DFT results

With r²SCAN, we obtain for Pt2TiGa intermetallic [Pmmn] a mean atoms-in-molecules (AIM) charge on Pt of -1.05 e, a mean atoms-in-molecules (AIM) charge on Ti of 1.59 e and a mean atoms-in-molecules (AIM) charge on Ga of 0.52 e.
Calculations on ScCu2Ge2 [I4/mmm] with r²SCAN yield a mean atoms-in-molecules (AIM) charge on Sc of 1.59 e, a mean atoms-in-molecules (AIM) charge on Cu of -0.11 e and a mean atoms-in-molecules (AIM) charge on Ge of -0.69 e.
Calculations on the calcium iron oxide Ca5FeO6 [C2/m] with r2SCAN+U yield a mean atoms-in-molecules (AIM) charge on Ca of 1.52 e, a mean atoms-in-molecules (AIM) charge on Fe of 1.37 e and a mean atoms-in-molecules (AIM) charge on O of -1.50 e.
With r²SCAN, we obtain for Ba5AgGa2 [I4/mcm] a mean atoms-in-molecules (AIM) charge on Ba of 0.92 e, a mean atoms-in-molecules (AIM) charge on Ag of -1.66 e and a mean atoms-in-molecules (AIM) charge on Ga of -1.43 e.
Calculations on RuPt6Zn [P4/mmm] with r²SCAN yield a mean atoms-in-molecules (AIM) charge on Ru of 0.62 e, a mean atoms-in-molecules (AIM) charge on Pt of -0.23 e and a mean atoms-in-molecules (AIM) charge on Zn of 0.79 e.
With r2SCAN+rVV10, we obtain for the thallium samarium holmium sulfide Tl3SmHo2S6 [C2/m] a mean atoms-in-molecules (AIM) charge on Tl of 0.61 e, a mean atoms-in-molecules (AIM) charge on Sm of 1.93 e, a mean atoms-in-molecules (AIM) charge on Ho of 1.95 e and a mean atoms-in-molecules (AIM) charge on S of -1.28 e.
With r2SCAN+U, we obtain for Rb2PuO2Cl4 [C2/m] a mean atoms-in-molecules (AIM) charge on Rb of 0.89 e, a mean atoms-in-molecules (AIM) charge on Pu of 2.60 e, a mean atoms-in-molecules (AIM) charge on O of -0.77 e and a mean atoms-in-molecules (AIM) charge on Cl of -0.71 e.
Calculations on Sc12ZnAl3 intermetallic [P4/mmm] with r²SCAN yield a mean atoms-in-molecules (AIM) charge on Sc of 0.93 e, a mean atoms-in-molecules (AIM) charge on Zn of -2.33 e and a mean atoms-in-molecules (AIM) charge on Al of -2.38 e.
Calculations on YbTi2Al20 intermetallic [Fd-3m] with r²SCAN yield a mean atoms-in-molecules (AIM) charge on Yb of 1.26 e, a mean atoms-in-molecules (AIM) charge on Ti of 0.71 e and a mean atoms-in-molecules (AIM) charge on Al of -0.13 e.
Calculations on HfNbSi2As2 [P4mm] with r²SCAN yield a mean atoms-in-molecules (AIM) charge on Hf of 1.63 e, a mean atoms-in-molecules (AIM) charge on Nb of 1.20 e, a mean atoms-in-molecules (AIM) charge on Si of -0.51 e and a mean atoms-in-molecules (AIM) charge on As of -0.90 e.
Calculations on the manganese tin iodide MnSn2I6 [P-31m] with r2SCAN+U+rVV10 yield a mean atoms-in-molecules (AIM) charge on Mn of 1.22 e, a mean atoms-in-molecules (AIM) charge on Sn of 0.97 e and a mean atoms-in-molecules (AIM) charge on I of -0.52 e.
With r2SCAN+rVV10, we obtain for Sn2P2S6 (tin hypothiodiphosphate) [C2/m] a mean atoms-in-molecules (AIM) charge on Sn of 1.09 e, a mean atoms-in-molecules (AIM) charge on P of 1.38 e and a mean atoms-in-molecules (AIM) charge on S of -0.82 e.
With r²SCAN, we obtain for Ca3Pt7Si4 [C2/m] a mean atoms-in-molecules (AIM) charge on Ca of 1.40 e, a mean atoms-in-molecules (AIM) charge on Pt of -1.12 e and a mean atoms-in-molecules (AIM) charge on Si of 0.91 e.
Calculations on ZrZnGa [P63/mmc] with r²SCAN yield a mean atoms-in-molecules (AIM) charge on Zr of 1.34 e, a mean atoms-in-molecules (AIM) charge on Zn of -0.52 e and a mean atoms-in-molecules (AIM) charge on Ga of -0.81 e.
Calculations on RbMg(CO3)2 [C2/c] with r²SCAN yield a mean atoms-in-molecules (AIM) charge on Rb of 0.89 e, a mean atoms-in-molecules (AIM) charge on Mg of 1.80 e, a mean atoms-in-molecules (AIM) charge on C of 2.42 e and a mean atoms-in-molecules (AIM) charge on O of -1.26 e.
With r2SCAN+rVV10, we obtain for TiSb3S8 [R-3m] a mean atoms-in-molecules (AIM) charge on Ti of 1.83 e, a mean atoms-in-molecules (AIM) charge on Sb of 1.50 e and a mean atoms-in-molecules (AIM) charge on S of -0.79 e.